First-principles data

| formula | system | theory | remark | NQCC C_Q for ²H [MHz] | quadrupole asymmetry parameter η |
|---|---|---|---|---|---|
| amorphous In-Ga oxide (In:Ga = 2:1) | H atom (neighbours In at 1.79 Å (which has 4 O), In at 2.02 Å (5 O); nearest O at 2.83 and 2.90 Å) at an O vacancy holding one H (charge -1; as H on metal; the missing O was bonded to 2 In and 1 Ga; nearest metals In at 1.8 Å, In at 2.2 Å, Ga at 2.9 Å, Ga at 3.2 Å and Ga at 3.2 Å) | DFT-r2SCAN | such values missed their lab check, which had only other elements; a learned potential made the glass; it may ionize in a larger cell; metals trap two of the electrons, and in HSE06 such forms are almost never as stable as charge +1 | 0.057 | 0.32 |
| a-InGaZnO4 at a low density of 5.53 g/cm³ | H atom (neighbours Zn at 1.76 Å (which has 3 O), In at 1.82 Å (4 O); nearest O at 2.58 and 2.67 Å) at an O vacancy holding one H (charge +1; as H on metal; the missing O was bonded to 3 In and 1 Zn; nearest metals In at 1.8 Å, In at 2.5 Å, In at 2.8 Å, In at 2.9 Å and Zn at 3.0 Å) | LAK on r2SCAN geometries | such values missed their lab check, which had only other elements; a learned potential made the glass | 0.068 | 0.26 |
| amorphous In-Ga-Zn-O (In:Ga:Zn = 1:3:6) | H atom (neighbours Ga at 1.63 Å (which has 3 O), Zn at 1.74 Å (3 O); nearest O at 2.73 and 2.82 Å) at an O vacancy holding one H (charge +1; as H on metal; the missing O was bonded to 1 Ga and 2 Zn; nearest metals Ga at 1.8 Å, Zn at 1.9 Å, Zn at 2.3 Å, Zn at 2.6 Å and Ga at 3.3 Å) | HSE06 on r2SCAN geometries | such values missed their lab check, which had only other elements; a learned potential made the glass | 0.079 | 0.38 |
| amorphous In-Zn oxide (In:Zn = 1:5) | H atom (neighbours Zn at 1.71 Å (which has 3 O), Zn at 1.84 Å (3 O), In at 2.15 Å (4 O); nearest O at 2.75 and 2.79 Å) at an O vacancy holding one H (charge +1; as H on metal; the missing O was bonded to 1 In and 3 Zn; nearest metals Zn at 1.9 Å, Zn at 2.0 Å, In at 2.4 Å, Zn at 2.8 Å and Zn at 3.1 Å) | HSE06 on r2SCAN geometries | such values missed their lab check, which had only other elements; a learned potential made the glass | 0.046 | 0.62 |
| amorphous In-Ga-Zn-O (In:Ga:Zn = 4:1:1) | H atom (neighbours Ga at 1.58 Å (which has 3 O); nearest O at 2.65 and 2.72 Å) at an O vacancy holding one H (charge +1; as H on metal; the missing O was bonded to 1 In and 2 Ga; nearest metals Ga at 1.8 Å, In at 2.3 Å, Ga at 2.7 Å, In at 3.6 Å and In at 3.6 Å) | HSE06 on r2SCAN geometries | such values missed their lab check, which had only other elements; a learned potential made the glass | 0.070 | 0.12 |
| amorphous Ga2O3 | H atom (of a hydroxyl; nearest O at 0.968 and 2.74 Å; its O has Ga at 1.94 Å (which has 5 O), Ga at 1.97 Å (5 O)) at interstitial H (charge +1; as a hydroxyl; nearest metals Ga at 2.4 Å, Ga at 2.5 Å, Ga at 3.0 Å, Ga at 3.3 Å and Ga at 3.4 Å) | LAK on r2SCAN geometries | such values missed their lab check, which had only other elements; a learned potential made the glass | 0.293 | 0.09 |
| amorphous InZnO_x (In/Zn = 5/1) | H atom (neighbours In at 1.87 Å (which has 4 O), In at 2.02 Å (6 O), In at 2.16 Å (5 O); nearest O at 2.28 and 2.29 Å) at interstitial H (charge -1; as H on metal; nearest metals In at 1.9 Å, In at 2.0 Å, In at 2.2 Å, In at 3.2 Å and Zn at 3.3 Å) | HSE06 on r2SCAN geometries | such values missed their lab check, which had only other elements; a learned potential made the glass; usually not the lowest form at this charge | 0.048 | 0.75 |
| amorphous In2O3 | H atom (neighbours In at 1.83 Å (which has 5 O), In at 1.86 Å (4 O); nearest O at 2.43 and 2.75 Å; H at 2.09 Å) at an O vacancy holding two H (charge 0; as two H on metals; the missing O was bonded to 4 In; nearest metals In at 1.8 Å, In at 2.4 Å, In at 2.5 Å, In at 3.1 Å and In at 3.7 Å) | DFT-r2SCAN | such values missed their lab check, which had only other elements; a learned potential made the glass | 0.068 | 0.28 |
| amorphous In-Ga-Zn oxide (In:Ga:Zn = 2:1:2) | H atom (of a hydroxyl; nearest O at 0.968 and 2.77 Å; its O has In at 2.21 Å (which has 5 O), In at 2.25 Å (6 O)) at interstitial H (charge -1; as a hydroxyl; nearest metals In at 2.6 Å, In at 2.6 Å, Zn at 2.7 Å, Zn at 2.8 Å and Zn at 3.0 Å) | DFT-r2SCAN | such values missed their lab check, which had only other elements; a learned potential made the glass; it may ionize in a larger cell; metals trap two of the electrons, and in HSE06 such forms are almost never as stable as charge +1; includes a lasting rearrangement of the glass | 0.303 | 0.01 |
| amorphous In-Ga-Zn-O (In:Ga:Zn = 3:1:1) | H atom (of a hydroxyl; nearest O at 0.992 and 1.63 Å; its O has In at 2.12 Å (which has 7 O), In at 2.18 Å (6 O)) at interstitial H (charge +1; as a hydroxyl; nearest metals In at 2.4 Å, In at 2.8 Å, Zn at 2.8 Å, In at 2.8 Å and In at 2.9 Å) | HSE06 on r2SCAN geometries | such values missed their lab check, which had only other elements; a learned potential made the glass | 0.207 | 0.01 |
| amorphous In-Zn oxide (In:Zn = 1:3) | H atom (neighbours Zn at 1.66 Å (which has 3 O), Zn at 1.74 Å (4 O); nearest O at 2.53 and 2.70 Å) at interstitial H (charge -1; as H on metal; nearest metals Zn at 1.7 Å, Zn at 1.7 Å, Zn at 2.9 Å, In at 2.9 Å and Zn at 3.1 Å) | DFT-r2SCAN | such values missed their lab check, which had only other elements; a learned potential made the glass; usually not the lowest form at this charge | -0.040 | 0.86 |
| amorphous In-Ga-Zn oxide (In:Ga:Zn = 2:2:1) | H atom (neighbours Ga at 1.63 Å (which has 4 O), In at 1.91 Å (5 O); nearest O at 2.32 and 2.42 Å) at interstitial H (charge -1; as H on metal; nearest metals Ga at 1.6 Å, In at 1.9 Å, Ga at 2.7 Å, Zn at 3.1 Å and Ga at 3.2 Å) | LAK on r2SCAN geometries | such values missed their lab check, which had only other elements; a learned potential made the glass; usually not the lowest form at this charge | 0.089 | 0.08 |
| amorphous In-Ga-Zn-O (In:Ga:Zn = 1:1:4) | H atom (of a hydroxyl; nearest O at 1.011 and 1.57 Å; its O has Zn at 2.01 Å (which has 4 O), Zn at 2.12 Å (4 O), In at 2.14 Å (5 O)) at interstitial H (charge +1; as a hydroxyl; nearest metals Zn at 2.3 Å, Zn at 2.4 Å, Zn at 2.4 Å, In at 2.5 Å and Zn at 2.6 Å) | LAK on r2SCAN geometries | such values missed their lab check, which had only other elements; a learned potential made the glass; includes a lasting rearrangement of the glass | 0.161 | 0.07 |
| amorphous Ga-Zn oxide (Ga:Zn = 1:1) | H atom (neighbours Zn at 1.60 Å (which has 3 O), Zn at 1.86 Å (4 O); nearest O at 2.40 and 2.50 Å) at interstitial H (charge -1; as H on metal; nearest metals Zn at 1.6 Å, Zn at 1.9 Å, Ga at 2.2 Å, Ga at 3.0 Å and Ga at 3.1 Å) | DFT-r2SCAN | such values missed their lab check, which had only other elements; a learned potential made the glass; usually not the lowest form at this charge | 0.060 | 0.23 |
| amorphous In-Ga-Zn-O (In:Ga:Zn = 1:3:2) | H atom (neighbours Ga at 1.70 Å (which has 4 O), Zn at 1.85 Å (4 O); nearest O at 2.45 and 2.52 Å) at an O vacancy holding one H (charge -1; as H on metal; the missing O was bonded to 3 Ga and 1 Zn; nearest metals Ga at 2.0 Å, Ga at 2.2 Å, Ga at 2.4 Å, Zn at 2.4 Å and Ga at 3.0 Å) | DFT-r2SCAN | such values missed their lab check, which had only other elements; a learned potential made the glass; it may ionize in a larger cell; metals trap two of the electrons, and in HSE06 such forms are almost never as stable as charge +1; includes a lasting rearrangement of the glass | 0.040 | 0.80 |
| amorphous In-Ga oxide (In:Ga = 1:2) | H atom (of a hydroxyl; nearest O at 0.972 and 2.10 Å; its O has Ga at 1.95 Å (which has 5 O), In at 2.29 Å (5 O)) at interstitial H (charge -1; as a hydroxyl; nearest metals Ga at 2.4 Å, In at 2.5 Å, In at 2.8 Å, Ga at 2.9 Å and Ga at 3.0 Å) | DFT-r2SCAN | such values missed their lab check, which had only other elements; a learned potential made the glass; it may ionize in a larger cell; metals trap two of the electrons, and in HSE06 such forms are almost never as stable as charge +1 | 0.277 | 0.04 |
| amorphous InGaO_x (In/Ga = 3/1) | H atom (neighbours Ga at 1.55 Å (which has 3 O); nearest O at 2.52 and 2.55 Å) at an O vacancy holding one H (charge -1; as H on metal; the missing O was bonded to 1 In and 2 Ga; nearest metals Ga at 1.7 Å, Ga at 1.9 Å, In at 2.0 Å, In at 3.2 Å and Ga at 3.2 Å) | LAK on r2SCAN geometries | such values missed their lab check, which had only other elements; a learned potential made the glass; it may ionize in a larger cell; metals trap two of the electrons, and in HSE06 such forms are almost never as stable as charge +1 | 0.080 | 0.06 |
| amorphous InZnO_x (In/Zn = 1/1) | H atom (of a hydroxyl; nearest O at 0.999 and 1.58 Å; its O has Zn at 1.98 Å (which has 5 O), In at 2.24 Å (5 O)) at interstitial H (charge -1; as a hydroxyl; nearest metals Zn at 2.4 Å, Zn at 2.4 Å, Zn at 2.5 Å, In at 2.7 Å and In at 3.0 Å) | LAK on r2SCAN geometries | such values missed their lab check, which had only other elements; a learned potential made the glass; it may ionize in a larger cell; metals trap two of the electrons, and in HSE06 such forms are almost never as stable as charge +1 | 0.189 | 0.10 |
| amorphous In-Ga-Zn-O (In:Ga:Zn = 2:1:1) | H atom (neighbours In at 1.88 Å (which has 4 O), In at 2.19 Å (5 O); nearest O at 2.73 and 2.89 Å) at an O vacancy holding one H (charge +1; as H on metal; the missing O was bonded to 4 In; nearest metals In at 2.0 Å, In at 2.3 Å, In at 2.5 Å, In at 2.7 Å and In at 3.6 Å) | HSE06 on r2SCAN geometries | such values missed their lab check, which had only other elements; a learned potential made the glass | 0.043 | 0.38 |
| amorphous GaZnO_x (Ga/Zn = 1/2) | H atom (neighbours Zn at 1.66 Å (which has 3 O), Zn at 1.68 Å (4 O); nearest O at 2.66 and 2.73 Å) at an O vacancy holding two H (charge 0; as two H on metals; the missing O was bonded to 2 Ga and 1 Zn; nearest metals Ga at 1.8 Å, Zn at 2.0 Å, Zn at 2.5 Å, Zn at 2.6 Å and Zn at 3.5 Å) | HSE06 on r2SCAN geometries | such values missed their lab check, which had only other elements; a learned potential made the glass; includes a lasting rearrangement of the glass | 0.057 | 0.65 |
| amorphous In-Ga-Zn oxide (In:Ga:Zn = 5:1:6) | H atom (of a hydroxyl; nearest O at 0.973 and 2.27 Å; its O has Zn at 2.10 Å (which has 4 O), In at 2.25 Å (6 O), In at 2.32 Å (6 O)) at interstitial H (charge +1; as a hydroxyl; nearest metals Zn at 2.3 Å, Zn at 2.5 Å, In at 2.5 Å, In at 2.7 Å and In at 2.9 Å) | HSE06 on r2SCAN geometries | such values missed their lab check, which had only other elements; a learned potential made the glass | 0.279 | 0.04 |
| amorphous In-Ga-Zn oxide (In:Ga:Zn = 5:1:3) | H atom (of a hydroxyl; nearest O at 0.992 and 1.65 Å; its O has In at 2.13 Å (which has 6 O), In at 2.15 Å (4 O), In at 2.31 Å (5 O)) at interstitial H (charge -1; as a hydroxyl; nearest metals Ga at 2.4 Å, In at 2.4 Å, In at 2.7 Å, Ga at 2.9 Å and In at 2.9 Å) | HSE06 on r2SCAN geometries | such values missed their lab check, which had only other elements; a learned potential made the glass; the structure isn't a minimum in HSE06; metals trap two of the electrons, and in HSE06 such forms are almost never as stable as charge +1; includes a lasting rearrangement of the glass | 0.209 | 0.10 |
| amorphous In-Ga-Zn-O (In:Ga:Zn = 3:1:2) | H atom (neighbours Zn at 1.63 Å (which has 3 O), In at 2.10 Å (5 O); nearest O at 2.54 and 2.57 Å) at interstitial H (charge -1; as H on metal; nearest metals Zn at 1.6 Å, In at 2.1 Å, Zn at 2.6 Å, Zn at 2.7 Å and Zn at 3.1 Å) | LAK on r2SCAN geometries | such values missed their lab check, which had only other elements; a learned potential made the glass; usually not the lowest form at this charge | 0.058 | 0.27 |
| amorphous In-Ga oxide (In:Ga = 1:5) | H atom (neighbours Ga at 1.53 Å (which has 4 O); nearest O at 2.53 and 2.62 Å; H at 2.09 Å) at an O vacancy holding two H (charge 0; as two H on metals; the missing O was bonded to 3 Ga; nearest metals Ga at 2.0 Å, Ga at 2.0 Å, Ga at 2.5 Å, Ga at 3.2 Å and Ga at 3.6 Å) | LAK on r2SCAN geometries | such values missed their lab check, which had only other elements; a learned potential made the glass | 0.092 | 0.08 |
| amorphous InGaO_x (In/Ga = 1/1) | H atom (neighbours In at 1.91 Å (which has 5 O), In at 2.13 Å (5 O), In at 2.44 Å (5 O); nearest O at 2.61 and 2.68 Å) at an O vacancy holding one H (charge +1; as H on metal; the missing O was bonded to 4 In; nearest metals In at 2.2 Å, In at 2.3 Å, In at 2.4 Å, In at 2.5 Å and In at 3.7 Å) | DFT-r2SCAN | such values missed their lab check, which had only other elements; a learned potential made the glass | 0.044 | 0.36 |
| amorphous In-Ga-Zn oxide (In:Ga:Zn = 1:2:1) | H atom (neighbours Ga at 1.61 Å (which has 3 O), In at 2.02 Å (5 O); nearest O at 2.67 and 2.73 Å) at an O vacancy holding one H (charge +1; as H on metal; the missing O was bonded to 1 In, 2 Ga and 1 Zn; nearest metals Ga at 1.8 Å, In at 2.0 Å, Ga at 2.5 Å, Zn at 2.6 Å and Ga at 3.7 Å) | HSE06 on r2SCAN geometries | such values missed their lab check, which had only other elements; a learned potential made the glass | 0.079 | 0.12 |